DFT results

Be<sub>3</sub>WN<sub>4</sub> (P-43m, no. 215) by HSE06 → computed band gap 4.51 eV
Cs<sub>2</sub>KYH<sub>6</sub> (R-3m, no. 166) by HSE06 → computed band gap 4.06 eV
Mg11Hg4SnTe16 (P-4m2) by HSEsol → computed band gap 0.48 eV
Ir<sub>3</sub>Pt<sub>2</sub>Pb<sub>2</sub>Sn<sub>4</sub> (P-3m1, no. 164) by r2SCAN → computed band gap 0.00 eV
SrPb<sub>2</sub>S<sub>3</sub> (C2/m, no. 12) by HSE06 with spin-orbit coupling → computed band gap 1.67 eV
Y3SbTe6 (C2/m) by HSE06 → computed band gap 1.76 eV
LiBi<sub>3</sub>O<sub>8</sub> (Cmmm, no. 65) by HSE06 with spin-orbit coupling → computed band gap 0.81 eV
L12 NiAu<sub>3</sub> (Pm-3m, no. 221) by r2SCAN → computed band gap 0.00 eV
K<sub>2</sub>Mg<sub>5</sub>B<sub>4</sub>N<sub>8</sub> (C2/c, no. 15) by HSE06 → computed band gap 3.59 eV
TiGe<sub>2</sub>O<sub>6</sub> (Pmn2<sub>1</sub>, no. 31) by DD-r2SCANH with spin-orbit coupling → computed band gap 4.01 eV
AgAlP<sub>2</sub>S<sub>6</sub> (P-31c, no. 163) by HSE06 → computed band gap 2.84 eV
K<sub>2</sub>SrCu<sub>2</sub>Ge<sub>2</sub>Se<sub>6</sub> (C2, no. 5) by HSE06 → computed band gap 2.42 eV
InReN<sub>2</sub> (I-42d, no. 122) by HSE06 → computed band gap 0.00 eV
LiPbCu<sub>15</sub>Zn<sub>7</sub>Sn<sub>8</sub>S<sub>32</sub> (P1, no. 1) by r2SCANh → computed band gap 1.18 eV
lanthanum nitride (LaN) (P4/nmm, no. 129) by HSE06 → computed band gap 0.71 eV
Ti<sub>9</sub>C<sub>6</sub>Bi<sub>2</sub> (P-31m, no. 162) by r2SCAN → computed band gap 0.00 eV
ordered LiBr<sub>0.25</sub>Cl<sub>0.75</sub> (Pm-3m, no. 221) by HSE06 → computed band gap 7.29 eV
PbVO<sub>3</sub> (P4mm, no. 99) by HSE06 → computed band gap 3.03 eV
BaMgPd (P4/nmm) by r2SCAN → computed band gap 0.00 eV
Ru<sub>2</sub>Ir<sub>3</sub>B<sub>3</sub> (P6<sub>3</sub>/mmc, no. 194) by r2SCAN → computed band gap 0.00 eV
Nb<sub>4</sub>O<sub>5</sub> (Cmmm, no. 65) by r2SCAN → computed band gap 0.00 eV
KVO<sub>2</sub>(SeO<sub>3</sub>) (P2<sub>1</sub>, no. 4) by HSE06 → computed band gap 4.21 eV
Ba<sub>24</sub>YTh<sub>6</sub>PaS<sub>56</sub> (Amm2, no. 38) by HSE06 → computed band gap 2.62 eV
LiBaLaMoO6 (R3) by TASK → computed band gap 3.15 eV
ScHf<sub>2</sub>NbC<sub>3</sub>N (R3m, no. 160) by r2SCAN → computed band gap 0.00 eV
LiAgSc<sub>2</sub>Se<sub>2</sub>S<sub>2</sub> (R-3m, no. 166) by HSE06 → computed band gap 2.21 eV
Y<sub>3</sub>O<sub>4</sub>F (R-3m, no. 166) by r2SCAN → computed band gap 4.81 eV
Bi8Ga14TiRuO36 (P2) by r2SCANh → computed band gap 1.84 eV
NaNbTe2 (P21/m) by r2SCAN+rVV10 → computed band gap 0.00 eV
SrBi<sub>2</sub>Se<sub>4</sub> (Pnma, no. 62) by HSE06 with spin-orbit coupling → computed band gap 0.87 eV
Al<sub>38</sub>VN<sub>39</sub> (Cm, no. 8) by HSE06 → computed band gap 3.15 eV
RbNaLiTlF<sub>6</sub> (P2<sub>1</sub>/c, no. 14) by HSE06 → computed band gap 5.36 eV